At the HSE06 on r2SCAN geometries level, a Ga atom (bonded to 4 O; 2.93 Å from the defect) at interstitial H (charge +1; as a hydroxyl; nearest metals Ga at 2.3 Å, Zn at 2.6 Å, Zn at 2.7 Å, Ga at 2.9 Å and In at 3.1 Å) in amorphous InGaZnO4 of low density (5.53 g/cm³) (remark: such values missed their lab check; a learned potential made the glass; the sign means little, as η is near 1) shows a ⁷¹Ga QCC (C_Q) of -11.1 MHz.